LDA run on Al1 Au2 Ti2 Tl1 (P-4m2) finished: Debye characteristic temperature from elastic data = 272.1 K
PET-MAD-S 1.6 (machine-learned potential) run on Ta1 W7 (P4/mmm), +1% biaxial strain in the (100) plane finished: V/N = 16 Å³/atom